DFT results

Compound	Symmetry	System	Method	Remark	Result
Ag2Ti4O9	C2/m	Sr on Ag's site, site 4i at 0.06 0 0.16	HSE06	further charges may be stable	trap level Et − Ev (+/0) 2.67 eV; donor ionization energy (+/0) 0.51 eV
MoMgTeO6	P21212	N-on-O substitution (N_O), Wyck. 4c, x/a = 0.23, y/b = 0.17, z/c = 0.21	HSE06	further charges may be stable	acceptor ionization energy (0/−) 1.35 eV; trap depth Ec − Et (0/−) 2.84 eV
SrThBr6	Pmma	Li on Sr's site	HSE06	-	trap level Et − Ev (+/−) 0.79 eV; trap depth Ec − Et (+/−) 3.03 eV
spinel Sn3N4	Fd-3m	Sb-on-Sn substitution (Sb_Sn), 16d site (0.5, 0.5, 0.5)	HSE06	-	trap level Et − Ev (+/0) 1.64 eV; donor ionization energy (+/0) 0.00 eV
CdCu2GeSeS3	Cm	Mg-on-Cu substitution (Mg_Cu)	r2SCAN with HSE06 band edges	-	trap level Et − Ev (+/0) 1.40 eV; donor ionization energy (+/0) 0.01 eV
HfO2	Pca21	Al on Hf's site next to interstitial H	r2SCAN	-	trap level Et − Ev (0/2−) 3.64 eV
α-quartz SiO2	P3221	Hf on Si's site	PBE0	at or just beyond a band edge in HSE06	acceptor ionization energy (0/−) 8.18 eV; trap depth Ec − Et (0/−) 0.37 eV
ZrHfO4	Pc	Sc–Si complex (Sc_Hf–Si_Hf), chemically ordered alloy	PBE0	some electrons of Sc_Hf–Si_Hf(-2) may be the host's own	trap level Et − Ev (−/2−) 5.35 eV
LaSi2P6	Cmc21	vacant P site (Va_P), Wyckoff site 4a, x = 0, y = 0.08, z = 0.72	DD-RSH-CAM	-	trap level Et − Ev (+/−) 0.73 eV; trap depth Ec − Et (+/−) 0.70 eV; trap level Et − Ev (−/2−) 0.80 eV; trap depth Ec − Et (−/2−) 0.63 eV; trap level Et − Ev (2−/3−) 1.12 eV; trap depth Ec − Et (2−/3−) 0.31 eV
YAB (YAl3B4O12)	-	H at an interstitial site (H_i)	HSE06	-	trap level Et − Ev (+/−) 4.14 eV; trap depth Ec − Et (+/−) 3.23 eV
Bi6HfO16P2	C2	N-on-O substitution (N_O), at (0, 0.76, 0.5) on the 2b Wyckoff position	r2SCAN with HSE06 band edges	further charges may be stable	trap level Et − Ev (3+/−) 1.57 eV; trap depth Ec − Et (3+/−) 2.55 eV
6H-ZnS	-	antisite S on the Zn sublattice (S_Zn), Wyckoff site 2a, x = 0, y = 0, z = 0	DD-RSH-CAM	-	trap level Et − Ev (2+/+) 0.86 eV; trap depth Ec − Et (2+/+) 3.25 eV; trap level Et − Ev (+/0) 1.10 eV; donor ionization energy (+/0) 3.01 eV; acceptor ionization energy (0/−) 2.61 eV; trap depth Ec − Et (0/−) 1.50 eV
ZrHf3O8	P1	F-on-O substitution (F_O), Wyckoff site 1a, x = 0.34, y = 0.64, z = 0.6	HSE06	-	trap level Et − Ev (+/0) 5.28 eV; donor ionization energy (+/0) 0.50 eV; acceptor ionization energy (0/−) 5.50 eV; trap depth Ec − Et (0/−) 0.28 eV
Al2Ag2TeS3	C2	antisite Te on the S sublattice (Te_S), Wyck. 4c, x/a = 0.25, y/b = 0.29, z/c = 0.7	DD-RSH-CAM	-	trap level Et − Ev (+/0) 0.53 eV; donor ionization energy (+/0) 2.58 eV
baddeleyite (ZrO2)	-	Sr–Ti complex (Sr_Zr–Ti_Zr)	PBE0	-	trap level Et − Ev (2−/3−) 4.73 eV
GaSe2	P1	Br-on-Se substitution (Br_Se), Wyckoff site 1a, x = 0.5, y = 0.89, z = 0.24	r2SCAN+rVV10 with HSE06 band edges	-	trap level Et − Ev (+/−) 0.93 eV; trap depth Ec − Et (+/−) 0.68 eV